Simulation summary

We ran HSE06 + Boltzmann transport with a constant mean free path on LuPdGe (Imm2) (geometry optimized at the r²SCAN level, axis convention a < c < b) (remark: the same calculation in r2SCAN missed its lab check; so anisotropic that a polycrystal's value can lie far from the mean) and found that its apparent Hall density at T = 295 K based on the magnitude of the average R_H is 1.76 ×10²² cm⁻³ and its Hall mobility μ_H at 295 K per nanometer of mean free path is 1.30 cm²/(V s).